compound	functional	remark	reaction energy (each species adsorbed separately) [eV]
reaction Ni(Cp)* → Ni(cyclo[CCHCHCHCH])* + H* on Al-terminated NiAl(100)	RPBE//rev-vdW-DF2	this method puts whole depositions too far uphill	0.47